Computed values

DFT-PBE run on tetragonal Ge5Si (#119), Al substituting for Si, 1 in every 5 substituted (remark: doubtful) finished: substitution energy = 0.2 eV
DFT-PBEsol run on triclinic Sb4S3Te3 (#1), Pb substituting for Sb (site 2 of 4), 1 in every 12 substituted finished: substitution energy = -0.3 eV
PBEsol+D3 run on trigonal GaIn3TeSe3 (#156), Si substituting for Ga, 1 in every 4 substituted (remark: doubtful: it includes the strain energy of another functional's geometry) finished: substitution energy = 1.4 eV
DFT-PBEsol run on tetragonal AlSc3N4 (#139), Si substituting for Al, 1 in every 4 substituted finished: substitution energy = 1.5 eV
PET-OMat-S (machine-learned potential) run on triclinic VGaC2 (#1), Ge substituting for Ga (site 5 of 5), 1 in every 10 substituted finished: substitution energy = -0.5 eV
MACE-MPA-0 (machine-learned potential) run on tetragonal TiZn2O4 (#91), Al substituting for Zn (4-fold site), 1 in every 8 substituted finished: substitution energy = -2.9 eV
DFT-r2SCAN run on Ga3AlN4 (P3m1), S substituting for N (site 3 of 4), 1 in 16 (remark: doubtful: it includes the strain energy of another functional's geometry) finished: substitution energy = 3.4 eV
DFT-PBEsol run on trigonal InSc5N6 (#164), Si substituting for N (site 3 of 3), 1 in every 18 substituted finished: substitution energy = 6.5 eV
SevenNet-l3i5+D3(BJ) (machine-learned potential) run on Cd2ZnTe3 (P3m1), Mg substituting for Zn, 1 in 4 finished: substitution energy = -0.9 eV
DFT (LDA) run on tetragonal GeSc2Te4 (#119), In substituting for Ge, 1 in every 5 substituted (remark: doubtful: it includes the strain energy of another functional's geometry) finished: substitution energy = 0.0 eV
DFT-PBE run on rhombohedral W2MoN3 (#155), P substituting for N, 1 in every 12 substituted finished: substitution energy = 0.7 eV
DFT-PBEsol run on ZnCr2O2Se2 (Cm), P substituting for Se (site 2 of 3), 1 in 8 finished: substitution energy = 1.0 eV
MACE-MPA-0 (machine-learned potential) run on fcc Cu, substitutional Mn dopant, 1 in every 27 substituted finished: substitution energy = 0.3 eV
MACE-MPA-0 (machine-learned potential) run on rhombohedral Ru4GeSi3 (#146), Bi substituting for Si, 1 in every 12 substituted finished: substitution energy = 3.2 eV
PET-OMat-S (machine-learned potential) run on α-Si3N4, Ge substituting for Si (site 2 of 2), 1 in every 12 substituted finished: substitution energy = 2.6 eV
r2SCAN+D3(BJ) run on paraelectric SbSI (#62), Sn substituting for Sb, 1 in every 8 substituted finished: substitution energy = 0.3 eV
DFT-PBEsol run on trigonal Pb2Ag5O6 (#162), In substituting for Ag (3-fold site), 1 in every 10 substituted finished: substitution energy = -1.5 eV
DFT (LDA) run on trigonal CrWS2Se2 (#156), Sb substituting for S (next to 3 Cr), (0001)-oriented, in-plane biaxial strain of -2%, 1 of 8 sites doped (remark: doubtful: it includes the strain energy of another functional's geometry) finished: substitution energy = 2.2 eV
MACE-MPA-0 (machine-learned potential) run on tetragonal Ni2ThB2C (#139), Cu substituting for Ni, 1 in every 10 substituted finished: substitution energy = 0.6 eV
DFT-PBE run on cubic Ga4PN3 (#215), Si substituting for N, 1 in every 12 substituted finished: substitution energy = 2.2 eV
MS2 run on trigonal GeSSe (#156), Sb substituting for Ge, 1 in every 9 substituted (remark: doubtful: it includes the strain energy of another functional's geometry) finished: substitution energy = 0.2 eV
LAK run on orthorhombic AlMgB4 (#71), Hg substituting for Al, 1 in every 4 substituted (remark: doubtful: it includes the strain energy of another functional's geometry) finished: substitution energy = 4.5 eV
PW91 run on Ta2O5 (Cmmm), Nb substituting for Ta, 1 in 8 (remark: doubtful: it includes the strain energy of another functional's geometry) finished: substitution energy = 0.8 eV
DFT-PBEsol run on cubic Al9Co7 (#221), Zn substituting for Al (next to 7 Al and 7 Co), 1 in every 18 substituted finished: substitution energy = 0.8 eV